Relaxed structures from a DFT study of interstitial C near the interface of Al2O3 on 4H-SiC(0001)

They can include metastable forms and reference structures, such as a clean host or a free molecule. Learned potentials proposed many of the starting structures, and made any amorphous part.

A periodic cell (Al50C76H4O81Si75, charge +2), relaxed in r2SCAN:
286
Lattice="11.0974 0 0 -0.4268 11.0892 0 0.2194 0.2714 24.2736" pbc="T T T"
C 8.171 0.791 0.121
C 10.311 3.092 0.234
C 7.297 3.737 0.214
C 4.267 4.437 0.17
C 6.474 6.652 0.212
C 0.416 8.205 0.186
C 8.674 8.915 0.238
C 5.575 9.63 0.17
C 5.158 1.518 0.302
C 3.421 7.518 0.261
C 2.563 10.488 0.254
C 2.204 2.337 0.356
C 1.282 5.244 0.394
C 9.443 5.98 0.419
C 0.015 0.145 0.467
Si 6.454 0.265 0.809
Si 8.584 2.528 0.809
Si 5.59 3.27 0.848
Si 4.728 6.189 0.764
Si 6.868 8.392 0.789
Si 7.713 5.445 0.904
Si 1.703 7.012 0.875
Si 3.92 9.205 0.893
Si 0.948 9.795 0.946
Si 8.864 10.654 0.935
Si 3.479 1.078 0.972
Si 0.472 1.978 0.961
Si 2.635 4.067 1.006
Si 9.896 7.694 0.988
Si 10.693 4.765 1.074
C 6.453 0.3 2.723
C 8.585 2.526 2.729
C 5.587 3.271 2.748
C 4.722 6.228 2.7
C 6.893 8.441 2.708
C 3.458 1.062 2.814
C 0.48 1.821 2.804
C 2.605 4.027 2.848
C 7.718 5.473 2.785
C 1.74 6.976 2.776
C 9.865 7.71 2.836
C 3.874 9.211 2.766
C 0.897 9.929 2.788
C 8.996 10.669 2.781
C 10.703 4.751 2.894
Si 1.754 0.571 3.435
Si 9.845 1.317 3.42
Si 6.874 2.034 3.376
Si 3.902 2.794 3.443
Si 8.98 4.243 3.447
Si 6.004 4.999 3.394
Si 3.039 5.763 3.424
Si 8.143 7.203 3.415
Si 5.172 7.948 3.362
Si 2.188 8.685 3.432
Si 10.276 9.432 3.439
Si 7.281 10.159 3.403
Si 4.329 10.915 3.418
Si 0.903 3.537 3.49
Si 0.049 6.487 3.474
C 1.75 0.561 5.309
C 9.86 1.307 5.303
C 6.873 2.035 5.277
C 3.892 2.783 5.318
C 0.903 3.519 5.348
C 8.996 4.252 5.324
C 6.011 5.003 5.287
C 3.035 5.749 5.31
C 0.049 6.481 5.341
C 8.149 7.216 5.302
C 5.168 7.955 5.268
C 2.181 8.695 5.311
C 10.289 9.444 5.311
C 7.298 10.166 5.288
C 4.317 10.913 5.298
Si 6.449 0.313 5.926
Si 3.463 1.055 5.936
Si 8.569 2.53 5.941
Si 5.604 3.278 5.929
Si 7.718 5.492 5.937
Si 4.744 6.237 5.933
Si 9.856 7.714 5.945
Si 6.868 8.444 5.932
Si 3.894 9.186 5.933
Si 0.901 9.924 5.946
Si 9.002 10.669 5.934
Si 0.472 1.791 5.951
Si 2.616 4.02 5.952
Si 10.709 4.751 5.961
Si 1.757 6.97 5.96
C 6.444 0.308 7.804
C 3.462 1.055 7.811
C 0.478 1.786 7.824
C 8.57 2.529 7.821
C 5.61 3.281 7.81
C 2.615 4.014 7.83
C 10.714 4.748 7.835
C 7.732 5.499 7.814
C 4.746 6.237 7.818
C 1.757 6.963 7.837
C 9.862 7.717 7.815
C 6.868 8.447 7.815
C 3.889 9.187 7.822
C 0.906 9.916 7.821
C 9.005 10.669 7.81
Si 8.14 0.8 8.447
Si 5.175 1.552 8.431
Si 10.283 3.013 8.447
Si 4.327 4.509 8.45
Si 10.722 11.144 8.447
Si 2.191 2.287 8.454
Si 7.311 3.789 8.466
Si 1.328 5.236 8.471
Si 9.436 5.997 8.46
Si 6.456 6.72 8.469
Si 3.465 7.462 8.466
Si 0.472 8.19 8.466
Si 8.574 8.942 8.453
Si 5.595 9.676 8.471
Si 2.609 10.424 8.46
C 8.124 0.792 10.338
C 5.176 1.564 10.299
C 10.275 2.998 10.323
C 4.329 4.501 10.341
C 9.456 6.011 10.33
C 8.572 8.947 10.327
C 10.728 11.129 10.328
C 2.197 2.29 10.359
C 7.325 3.807 10.38
C 1.327 5.217 10.372
C 6.463 6.716 10.353
C 3.456 7.457 10.361
C 0.482 8.179 10.36
C 5.587 9.673 10.378
C 2.61 10.435 10.36
Si 0.475 1.774 10.913
Si 8.562 2.512 10.9
Si 5.623 3.278 10.925
Si 2.625 4.012 10.948
Si 8.999 10.663 10.917
Si 6.411 0.316 10.981
Si 3.487 1.076 10.959
Si 10.689 4.736 10.957
Si 7.783 5.552 11.047
Si 4.762 6.231 10.96
Si 1.751 6.931 10.972
Si 9.857 7.732 10.975
Si 6.872 8.435 11.011
Si 3.878 9.18 10.964
Si 0.909 9.9 10.966
H 0.504 1.727 12.39
O 10.579 4.663 12.541
H 4.723 6.2 12.452
O 6.204 0.408 12.62
O 3.627 1.164 12.636
O 8.457 2.437 12.562
O 5.615 3.196 12.598
O 2.779 4.018 12.628
O 1.833 6.881 12.637
O 9.749 7.903 12.63
O 6.908 8.303 12.61
O 3.76 9.277 12.618
O 0.903 9.719 12.618
O 9.082 10.734 12.553
O 7.993 5.713 12.68
Al 4.03 2.907 13.543
Al 4.269 10.86 13.489
Al 8.102 7.426 13.563
Al 6.907 2.311 13.714
Al 9.352 4.091 13.664
Al 2.048 8.499 13.662
Al 10.148 9.435 13.701
Al 9.57 1.047 13.759
Al 2.565 5.428 13.911
O 10.328 2.619 14.166
O 10.454 11.11 14.452
O 7.971 1.018 14.606
O 5.109 1.896 14.62
O 7.722 3.741 14.571
O 8.693 8.897 14.634
O 2.745 10.139 14.616
O 3.938 4.385 14.72
O 2.907 7.095 14.711
O 0.503 8.799 14.787
Al 1.083 10.991 14.838
O 2.005 1.626 14.932
O 1.275 4.548 14.945
Al 0.718 2.796 15.06
O 9.743 5.232 15.058
O 5.208 10.403 15.099
O 7.598 6.814 15.248
Al 7.895 5.114 15.687
Al 6.697 11.161 15.767
Al 0.143 5.507 15.93
Al 3.883 9.584 16.03
Al 8.145 8.354 16.226
Al 4.732 1.389 16.25
Al 4.437 4.407 16.401
Al 2.87 7.164 16.462
O 1.011 6.884 16.609
Al 0.398 8.61 16.616
O 0.592 10.628 16.641
O 10.964 2.398 16.673
O 6.22 4.39 16.729
O 4.567 7.982 16.798
O 6.394 1.367 16.876
O 2.357 8.879 16.88
O 7.398 10.024 16.919
O 3.562 11.076 17.023
O 4.074 2.792 17.147
O 9.71 8.417 17.139
O 8.789 4.966 17.298
O 3.261 5.548 17.252
Al 0.354 0.959 17.503
Al 6.849 2.943 17.631
O 0.302 4.739 17.595
Al 10.006 3.589 17.726
O 7.278 7.413 17.74
Al 2.016 10.479 17.788
O 8.525 2.546 18.003
Al 5.611 7.751 18.205
O 1.941 1.142 18.263
Al 1.841 5.228 18.35
Al 8.522 6.316 18.359
Al 3.297 2.191 18.609
O 0.555 8.931 18.61
Al 7.079 10.298 18.678
O 10.436 0.363 18.877
O 5.517 9.464 18.903
Al 9.905 8.738 18.961
O 2.341 3.627 19.166
O 6.143 3.409 19.321
Al 9.101 1.609 19.436
O 10.486 2.877 19.357
O 9.786 7.006 19.367
O 2.587 10.069 19.389
O 4.577 1.168 19.502
O 5.331 6.423 19.509
O 8.224 9.298 19.53
O 7.385 0.806 19.553
O 1.706 6.453 19.679
Al 4.251 10.428 19.681
O 8.049 5.4 19.795
Al 1.813 8.375 19.775
Al 6.385 5.049 19.957
Al 0.964 2.966 20.09
Al 5.929 2.006 20.423
O 3.467 8.201 20.5
Al 10.634 11.249 20.603
O 10.205 9.473 20.819
O 1.531 1.439 20.868
Al 9.377 6.17 20.918
Al 4.42 6.912 21.033
O 9.614 1.095 21.187
O 0.704 4.225 21.243
Al 1.505 5.843 21.427
Al 8.49 9.141 21.351
O 1.392 8.881 21.499
O 4.49 10.355 21.457
O 4.421 2.604 21.578
O 3.409 5.515 21.61
O 10.95 6.759 21.732
O 8.274 7.36 21.686
O 7.206 2.303 21.781
O 6.392 5.109 21.803
O 5.733 7.875 21.835
O 7.257 10.321 21.935
Al 2.992 1.484 22.008
O 9.22 4.639 22.031
Al 3.009 9.331 22.008
Al 8.257 0.898 22.353
Al -0.044 8.438 22.45
O 0.126 11.005 22.382
Al 7.622 3.924 22.524
Al 5.732 9.584 22.479
Al 3.934 4.095 22.605
Al 6.866 6.764 22.557
Al 10.841 4.263 22.753
O 2.656 10.986 22.997
O 3.543 8.075 23.106
O 9.367 9.189 23.091
O 2.573 2.8 23.154
O 1.233 5.297 23.246
H 5.352 1.782 23.482
C -0.084 11.305 23.483
H 9.71 6.296 23.604

A periodic cell (Al50C76H4O81Si75, charge +2), relaxed in r2SCAN:
286
Lattice="11.0974 0 0 -0.4268 11.0892 0 0.2194 0.2714 24.2736" pbc="T T T"
C 8.056 0.832 0.139
C 7.284 3.763 0.221
C 4.271 4.463 0.174
C 6.483 6.689 0.216
C 0.416 8.169 0.17
C 8.723 8.988 0.225
C 5.546 9.638 0.185
C 2.549 10.52 0.246
C 5.129 1.532 0.325
C 1.25 5.184 0.315
C 3.406 7.519 0.292
C 2.228 2.357 0.404
C 10.23 2.993 0.386
C 9.421 5.999 0.397
Si 6.404 0.27 0.834
Si 4.739 6.208 0.772
Si 6.877 8.433 0.804
Si 8.903 10.785 0.831
Si 8.458 2.506 0.91
Si 5.574 3.285 0.854
Si 7.702 5.468 0.908
Si 1.696 6.958 0.85
Si 3.918 9.192 0.938
Si 1.043 9.682 0.907
Si 3.473 1.087 1.015
Si 0.52 1.928 1.027
Si 2.642 4.078 1.004
Si 10.658 4.764 1.001
Si 9.886 7.708 0.979
C 6.432 0.298 2.742
C 4.721 6.23 2.707
C 6.89 8.449 2.713
C 0.888 9.925 2.729
C 9.016 10.692 2.714
C 3.456 1.052 2.844
C 0.484 1.771 2.842
C 8.542 2.517 2.786
C 5.574 3.272 2.758
C 2.596 4.026 2.845
C 10.684 4.722 2.84
C 7.709 5.477 2.787
C 1.724 6.943 2.754
C 9.86 7.704 2.824
C 3.869 9.202 2.793
Si 9.83 1.306 3.432
Si 6.84 2.027 3.414
Si 8.964 4.242 3.449
Si 5.997 4.998 3.403
Si 3.036 5.754 3.426
Si 8.137 7.205 3.414
Si 5.173 7.944 3.377
Si 2.181 8.655 3.418
Si 10.268 9.432 3.404
Si 7.289 10.169 3.38
Si 4.323 10.905 3.446
Si 1.763 0.543 3.451
Si 3.892 2.792 3.454
Si 0.894 3.529 3.476
Si 0.032 6.464 3.453
C 1.747 0.543 5.316
C 9.851 1.3 5.307
C 6.854 2.029 5.3
C 3.881 2.777 5.325
C 0.893 3.51 5.336
C 8.989 4.247 5.322
C 6.003 4.996 5.293
C 3.029 5.742 5.309
C 0.038 6.465 5.322
C 8.142 7.212 5.296
C 5.163 7.949 5.274
C 2.165 8.682 5.296
C 10.283 9.441 5.285
C 7.3 10.166 5.273
C 4.31 10.903 5.315
Si 6.444 0.303 5.935
Si 3.458 1.046 5.949
Si 8.558 2.525 5.947
Si 5.592 3.274 5.944
Si 7.711 5.489 5.938
Si 4.737 6.23 5.939
Si 9.85 7.708 5.931
Si 6.866 8.442 5.928
Si 3.884 9.176 5.936
Si 0.89 9.911 5.945
Si 8.998 10.662 5.932
Si 0.465 1.781 5.952
Si 2.605 4.013 5.954
Si 10.699 4.741 5.96
Si 1.744 6.956 5.952
C 6.438 0.296 7.808
C 3.455 1.047 7.818
C 0.473 1.779 7.823
C 8.563 2.522 7.823
C 5.6 3.275 7.818
C 2.606 4.007 7.828
C 10.708 4.739 7.83
C 7.725 5.492 7.811
C 4.738 6.228 7.819
C 1.748 6.953 7.827
C 9.856 7.711 7.801
C 6.862 8.441 7.808
C 3.877 9.176 7.82
C 0.898 9.905 7.817
C 8.999 10.661 7.806
Si 5.17 1.543 8.44
Si 10.275 3.005 8.45
Si 8.568 8.935 8.449
Si 10.715 11.135 8.446
Si 8.133 0.791 8.452
Si 2.184 2.28 8.461
Si 7.304 3.783 8.469
Si 4.318 4.502 8.455
Si 1.32 5.227 8.47
Si 9.429 5.991 8.454
Si 6.449 6.714 8.468
Si 3.455 7.452 8.466
Si 0.464 8.18 8.461
Si 5.587 9.664 8.471
Si 2.601 10.415 8.463
C 8.114 0.784 10.341
C 5.172 1.555 10.304
C 10.267 2.991 10.325
C 4.321 4.493 10.342
C 9.45 6.006 10.32
C 6.457 6.708 10.349
C 0.475 8.168 10.349
C 8.566 8.941 10.322
C 10.722 11.121 10.323
C 2.192 2.283 10.363
C 7.318 3.802 10.376
C 1.322 5.209 10.367
C 3.447 7.446 10.358
C 5.577 9.657 10.37
C 2.603 10.426 10.362
Si 0.469 1.765 10.914
Si 8.55 2.507 10.907
Si 5.618 3.273 10.928
Si 8.992 10.658 10.918
Si 6.4 0.297 10.987
Si 3.483 1.069 10.967
Si 2.618 4.007 10.956
Si 10.684 4.732 10.952
Si 7.779 5.546 11.045
Si 4.755 6.224 10.96
Si 1.743 6.922 10.973
Si 9.851 7.726 10.969
Si 6.866 8.427 11.009
Si 3.87 9.167 10.966
Si 0.901 9.887 10.96
H 0.499 1.715 12.388
O 10.582 4.676 12.535
H 4.722 6.198 12.45
O 9.077 10.738 12.55
O 6.181 0.345 12.618
O 3.631 1.157 12.643
O 8.439 2.444 12.566
O 5.613 3.204 12.594
O 2.769 4.017 12.632
O 1.826 6.872 12.634
O 9.744 7.901 12.62
O 6.904 8.297 12.607
O 3.749 9.257 12.619
O 0.889 9.693 12.604
O 7.996 5.713 12.673
Al 4.245 10.835 13.477
Al 4.023 2.914 13.561
Al 8.11 7.433 13.56
Al 9.363 4.112 13.67
Al 2.013 8.485 13.674
Al 10.168 9.439 13.693
Al 9.576 1.054 13.754
Al 6.909 2.364 13.752
Al 2.556 5.43 13.925
O 10.335 2.629 14.142
O 10.491 11.126 14.416
O 7.975 1.03 14.606
O 5.165 1.965 14.625
O 7.745 3.769 14.591
O 8.697 8.918 14.619
O 2.723 10.154 14.609
O 3.946 4.406 14.713
O 2.884 7.095 14.721
O 0.474 8.747 14.769
O 2.049 1.695 14.883
Al 1.108 11.074 14.859
O 1.274 4.558 14.963
Al 0.717 2.812 15.056
O 9.762 5.241 15.059
O 7.622 6.825 15.244
O 5.143 10.506 15.161
Al 7.937 5.136 15.724
Al 6.715 11.174 15.777
Al 0.142 5.494 15.974
Al 3.822 9.624 16.07
Al 4.779 1.349 16.215
Al 8.159 8.371 16.214
Al 4.464 4.394 16.391
Al 2.858 7.163 16.476
O 10.965 2.38 16.64
O 0.992 6.881 16.639
Al 0.386 8.607 16.581
O 0.605 10.679 16.611
O 6.252 4.392 16.747
O 4.545 8.017 16.811
O 6.426 1.367 16.902
O 2.317 8.881 16.851
O 7.375 9.999 16.903
O 4.095 2.762 17.09
O 9.719 8.453 17.142
O 3.473 11.136 17.052
O 3.282 5.536 17.242
O 8.873 5.025 17.323
Al 0.235 0.922 17.542
O 0.342 4.693 17.636
Al 6.874 2.951 17.663
O 7.312 7.425 17.724
Al 10.039 3.55 17.751
Al 1.922 10.433 17.856
O 8.54 2.587 18.095
Al 5.647 7.771 18.176
O 1.834 1.105 18.411
Al 1.895 5.169 18.365
Al 8.653 6.438 18.356
Al 3.316 2.093 18.509
O 0.581 9.085 18.628
O 9.686 11.195 18.563
Al 7.119 10.302 18.675
Al 9.894 9.042 18.945
O 5.55 9.463 18.897
O 2.441 3.547 19.129
O 10.63 2.592 19.258
O 6.184 3.454 19.342
O 2.726 9.965 19.335
Al 9.169 1.433 19.405
O 9.835 7.215 19.405
O 4.609 1.191 19.485
O 5.375 6.453 19.506
O 7.373 0.791 19.586
O 1.733 6.46 19.62
O 8.184 9.287 19.602
Al 4.323 10.481 19.646
O 8.163 5.478 19.785
Al 1.783 8.425 19.81
Al 6.494 5.102 19.932
Al 1.084 2.789 20.005
Al 5.96 2.038 20.419
O 3.319 8.096 20.681
Al 9.468 6.269 20.908
O 10.199 9.604 20.948
O 0.769 4.218 21.01
Al 4.438 6.884 21.015
O 1.559 1.355 21.052
O 9.653 1.032 21.215
Al 1.55 5.823 21.346
Al 8.491 9.16 21.381
O 4.503 10.326 21.424
Al 10.82 11.253 21.373
O 1.353 9.236 21.51
O 4.453 2.577 21.615
O 3.438 5.479 21.603
O -0.008 6.861 21.702
O 8.302 7.366 21.707
O 7.239 2.337 21.78
O 6.472 5.134 21.788
O 5.718 7.868 21.852
O 9.319 4.637 22.03
Al 3.025 9.347 22.025
O 7.258 10.328 21.994
Al 3.046 1.46 22.1
Al 8.247 0.919 22.351
Al 7.69 3.949 22.513
Al 10.951 4.036 22.51
Al -0.018 8.54 22.453
Al 5.727 9.585 22.486
Al 3.961 4.079 22.611
Al 6.888 6.78 22.555
O 9.349 9.118 23.109
O 2.793 10.986 23.051
O 0.039 11.166 23.138
O 2.63 2.789 23.217
O 1.208 5.144 23.17
O 3.516 8.106 23.161
H 5.333 1.782 23.505
C 10.833 2.362 23.492
H 9.694 6.289 23.583
C 11.028 1.032 23.939

A periodic cell (Al50C76H4O81Si75, charge +3, net moment 1 μB), relaxed in r2SCAN:
286
Lattice="11.0974 0 0 -0.4268 11.0892 0 0.2194 0.2714 24.2736" pbc="T T T"
C 8.055 0.834 0.137
C 7.282 3.766 0.22
C 4.27 4.467 0.173
C 6.481 6.693 0.214
C 0.416 8.171 0.167
C 8.722 8.991 0.222
C 5.545 9.641 0.184
C 2.55 10.524 0.247
C 5.128 1.535 0.325
C 1.248 5.186 0.313
C 3.404 7.522 0.294
C 2.228 2.36 0.402
C 10.228 2.995 0.385
C 9.42 6.002 0.396
Si 6.403 0.273 0.829
Si 5.573 3.288 0.85
Si 4.737 6.211 0.768
Si 1.694 6.961 0.846
Si 6.876 8.436 0.798
Si 8.902 10.789 0.827
Si 8.457 2.509 0.905
Si 7.7 5.471 0.902
Si 3.916 9.195 0.935
Si 1.04 9.686 0.899
Si 3.473 1.091 1.013
Si 0.52 1.931 1.023
Si 2.641 4.081 1
Si 10.656 4.766 0.996
Si 9.885 7.711 0.973
C 6.43 0.301 2.74
C 4.718 6.232 2.706
C 6.888 8.452 2.711
C 0.886 9.927 2.726
C 9.014 10.695 2.712
C 3.454 1.055 2.844
C 0.482 1.775 2.841
C 8.54 2.52 2.785
C 5.572 3.275 2.757
C 2.594 4.028 2.843
C 10.682 4.725 2.839
C 7.707 5.48 2.786
C 1.722 6.946 2.753
C 9.858 7.707 2.821
C 3.867 9.205 2.793
Si 1.76 0.545 3.445
Si 9.828 1.309 3.425
Si 6.838 2.029 3.407
Si 3.889 2.795 3.449
Si 8.961 4.245 3.442
Si 5.995 5.001 3.396
Si 3.033 5.757 3.42
Si 0.029 6.466 3.446
Si 8.135 7.208 3.405
Si 5.171 7.947 3.369
Si 2.178 8.659 3.411
Si 10.266 9.436 3.396
Si 7.287 10.172 3.372
Si 4.321 10.908 3.44
Si 0.891 3.531 3.47
C 1.743 0.546 5.315
C 9.847 1.304 5.306
C 6.85 2.032 5.298
C 3.878 2.78 5.324
C 0.889 3.513 5.335
C 8.986 4.25 5.32
C 6 4.999 5.291
C 3.025 5.745 5.307
C 0.034 6.468 5.32
C 8.139 7.214 5.293
C 5.16 7.951 5.272
C 2.162 8.685 5.294
C 10.28 9.444 5.282
C 7.297 10.169 5.27
C 4.306 10.906 5.314
Si 6.441 0.306 5.927
Si 3.454 1.049 5.941
Si 0.461 1.784 5.945
Si 8.554 2.529 5.94
Si 5.588 3.277 5.936
Si 2.601 4.016 5.947
Si 7.707 5.492 5.929
Si 4.733 6.233 5.931
Si 1.74 6.96 5.945
Si 9.846 7.712 5.921
Si 6.863 8.446 5.918
Si 3.88 9.178 5.927
Si 0.887 9.915 5.937
Si 8.995 10.666 5.924
Si 10.695 4.745 5.952
C 6.436 0.298 7.805
C 3.452 1.048 7.815
C 0.47 1.781 7.822
C 8.559 2.525 7.822
C 5.596 3.276 7.817
C 2.602 4.008 7.827
C 10.703 4.741 7.828
C 7.721 5.494 7.808
C 4.734 6.228 7.816
C 1.744 6.954 7.825
C 9.853 7.714 7.797
C 6.86 8.443 7.803
C 3.874 9.176 7.816
C 0.896 9.906 7.814
C 8.998 10.664 7.804
Si 5.163 1.547 8.438
Si 10.269 3.009 8.449
Si 8.563 8.941 8.446
Si 10.711 11.14 8.445
Si 8.127 0.796 8.45
Si 2.18 2.283 8.46
Si 7.295 3.787 8.47
Si 4.311 4.505 8.456
Si 1.314 5.231 8.47
Si 9.422 5.998 8.451
Si 6.439 6.72 8.463
Si 3.448 7.455 8.464
Si 0.458 8.184 8.458
Si 5.58 9.668 8.465
Si 2.596 10.418 8.461
C 8.113 0.785 10.338
C 5.171 1.553 10.302
C 10.265 2.988 10.324
C 4.316 4.491 10.344
C 9.443 6.009 10.317
C 6.451 6.71 10.342
C 0.474 8.166 10.345
C 8.563 8.943 10.319
C 10.724 11.12 10.323
C 2.193 2.281 10.362
C 7.312 3.805 10.378
C 1.317 5.207 10.368
C 3.445 7.443 10.355
C 5.576 9.656 10.361
C 2.603 10.423 10.358
Si 0.475 1.761 10.922
Si 8.553 2.504 10.918
Si 5.617 3.265 10.945
Si 8.999 10.656 10.928
Si 6.407 0.29 10.994
Si 3.487 1.06 10.975
Si 2.618 4 10.968
Si 10.684 4.725 10.957
Si 4.756 6.216 10.969
Si 1.744 6.916 10.983
Si 9.856 7.72 10.979
Si 6.873 8.423 11.015
Si 3.875 9.158 10.975
Si 0.906 9.877 10.969
Si 7.779 5.544 11.055
H 0.507 1.715 12.393
O 10.555 4.682 12.535
H 4.73 6.197 12.457
O 6.183 0.337 12.616
O 3.631 1.143 12.642
O 8.434 2.446 12.568
O 5.601 3.193 12.604
O 2.763 4.01 12.638
O 1.824 6.869 12.636
O 9.742 7.9 12.621
O 6.9 8.302 12.608
O 3.763 9.253 12.618
O 0.893 9.676 12.605
O 9.075 10.738 12.554
O 7.976 5.732 12.671
Al 4.254 10.825 13.492
Al 3.997 2.888 13.586
Al 8.104 7.438 13.574
Al 9.369 4.096 13.695
Al 2.005 8.473 13.696
Al 10.181 9.428 13.714
Al 9.584 1.041 13.771
Al 6.907 2.361 13.767
Al 2.561 5.42 13.947
O 10.347 2.619 14.137
O 10.516 11.122 14.405
O 7.978 1.025 14.607
O 5.162 1.938 14.626
O 7.747 3.768 14.591
O 8.696 8.92 14.621
O 2.724 10.151 14.604
O 3.945 4.391 14.722
O 2.886 7.087 14.725
O 0.469 8.721 14.775
O 2.075 1.72 14.857
Al 1.13 11.097 14.87
O 1.269 4.562 14.964
Al 0.725 2.817 15.063
O 9.764 5.235 15.065
O 7.624 6.822 15.245
O 5.159 10.476 15.151
Al 7.931 5.134 15.736
Al 6.717 11.165 15.779
Al 0.14 5.496 15.986
Al 3.834 9.615 16.072
Al 4.785 1.354 16.233
Al 8.161 8.37 16.224
Al 4.469 4.394 16.402
Al 2.863 7.16 16.484
O 10.976 2.373 16.634
Al 0.392 8.601 16.594
O 0.618 10.694 16.606
O 6.261 4.387 16.744
O 0.999 6.875 16.65
O 4.548 8.009 16.814
O 2.32 8.881 16.841
O 6.435 1.366 16.9
O 7.379 9.995 16.905
O 3.485 11.129 17.041
O 4.1 2.764 17.1
O 9.723 8.452 17.14
O 3.286 5.532 17.244
O 8.877 5.021 17.327
Al 0.245 0.928 17.563
O 0.346 4.686 17.637
Al 6.884 2.947 17.672
O 7.315 7.42 17.722
Al 10.046 3.544 17.753
Al 1.933 10.434 17.85
O 8.55 2.581 18.099
Al 5.651 7.768 18.18
O 1.853 1.101 18.412
Al 1.897 5.169 18.368
Al 8.655 6.436 18.361
Al 3.323 2.101 18.526
O 0.583 9.087 18.618
O 9.693 11.181 18.564
Al 7.119 10.299 18.677
Al 9.894 9.047 18.946
O 5.551 9.46 18.896
O 2.444 3.55 19.138
O 10.649 2.569 19.243
O 6.188 3.453 19.341
O 2.737 9.951 19.323
Al 9.177 1.421 19.409
O 9.839 7.215 19.405
O 4.616 1.19 19.485
O 5.373 6.454 19.506
O 7.378 0.79 19.586
O 1.733 6.462 19.616
O 8.181 9.282 19.6
Al 4.327 10.479 19.647
O 8.162 5.479 19.788
Al 1.78 8.427 19.809
Al 6.493 5.103 19.935
Al 1.088 2.791 20.016
Al 5.967 2.038 20.422
O 3.3 8.09 20.7
Al 9.47 6.273 20.91
O 10.195 9.597 20.945
O 0.762 4.223 21.007
Al 4.433 6.885 21.014
O 1.567 1.356 21.054
O 9.665 1.025 21.215
Al 1.552 5.827 21.343
Al 8.488 9.159 21.379
O 4.499 10.325 21.423
Al 10.836 11.239 21.374
O 1.346 9.271 21.507
O 4.458 2.578 21.615
O 3.437 5.478 21.602
O -0.001 6.868 21.7
O 8.302 7.366 21.709
O 7.247 2.337 21.778
O 6.469 5.133 21.789
O 5.713 7.868 21.851
O 9.319 4.642 22.032
Al 3.02 9.353 22.028
O 7.256 10.329 21.993
Al 3.053 1.462 22.101
Al 8.254 0.918 22.346
Al -0.019 8.545 22.448
Al 7.692 3.95 22.51
Al 10.95 4.04 22.509
Al 5.724 9.586 22.483
Al 3.965 4.081 22.608
Al 6.885 6.781 22.552
O 9.349 9.123 23.108
O 2.799 10.991 23.055
O 0.045 11.167 23.145
O 2.633 2.792 23.216
O 1.206 5.146 23.17
O 3.512 8.114 23.167
H 5.331 1.785 23.505
C 10.831 2.364 23.49
H 9.692 6.291 23.581
C 11.027 1.035 23.939
